DFT results

crystal, space group, case, theory, remark, result, measured
KTlSeS, Ima2, +1.5% uniaxial strain along [010], r2SCAN meta-GGA, -, distance from Tl to its farthest first-shell neighbor 2.688 Å; mean transverse normal strain -0.255 %, -
LaAu4In, F-43m, on the lattice of LaCu4In, r2SCAN meta-GGA, -, electronic density of states near the Fermi level (within about 0.2 eV) 0.261 states/eV per atom, -
ZrCuSiAs-type LaZnAsO, -, -, DFT (PBEsol), -, "min. optical phonon freq. at Γ (imag. as negative) 64.74 1/cm; κl,avg (300 K) 6.229 W m⁻¹ K⁻¹; phonon thermal conductivity perpendicular to the c-axis at room temperature 7.676 W m⁻¹ K⁻¹; direction-averaged lattice contribution to the thermal conductivity at room temperature with every element isotopically pure 6.275 W m⁻¹ K⁻¹", -
ordered Sn0.5Ge0.5Se2, Cmmm, -, r2SCAN+rVV10, -, atomic volume 25 Å³/atom, -
PtCd5, P-62m, -, PET-OMat-S (machine-learned potential), -, min. optical phonon freq. at Γ (imag. as negative) 58.61 1/cm, -
ZnO, P63mc, -, evGW0@r2SCAN, -, calculated band gap Eg 2.6 eV, "ZnO (phase not stated): band gap 3.4 eV (intrinsic, undoped)"
ordered Hf2.5Zr0.5Rh2Cu, I4/mmm, -, DFT (PBEsol), -, atomic volume 17 Å³/atom, -
ZnSc4P4S, R3m, -, r2SCAN meta-GGA, -, min. optical phonon freq. at Γ (imag. as negative) 29.10 1/cm, -
Ba3Ti2S7, I4/mmm, at 2 GPa, DFT (PBEsol), -, min. optical phonon freq. at Γ (imag. as negative) 39.87 1/cm, -
Mo2PtNi, I4/mmm, -, PET-OMat-S (machine-learned potential), -, atomic volume 14 Å³/atom, -
WMoPt4, P4/mmm, "+2.4% uniaxial strain along [001], other dimensions held", TPSS, -, calculated band gap Eg 0.0 eV, -
Sn2TeSe6, C2/m, -, HSEsol, -, calculated minimum direct energy gap 1.354 eV, -
ordered YTe0.5Se0.5, R3m, +0.75% uniaxial strain along [11-20], r2SCAN meta-GGA, doubtful, mean carrier speed at the Fermi energy 2.863 10⁵ m/s, -
Pd3Sn, I4/mmm, on the lattice of Ni3Sn, DFT (PBEsol), -, ρλ figure of merit for basal-plane transport 11.99 10⁻¹⁶ Ω m²; product of resistivity and electron mean free path along the c direction 6.198 10⁻¹⁶ Ω m², -
tetragonal PdO, P42/mmc, "+3% uniaxial strain along [001], other dimensions held", r2SCAN0, -, strain energy 13.55 meV/atom; uniaxial stress (tension positive) 11.60 GPa, -
rutile HfO2, P42/mnm, -2% biaxial strain in the (001) plane, LAK, -, strain energy 13.98 meV/atom; average in-plane stress (σxx + σyy)/2 (tensile > 0) -8.376 GPa, -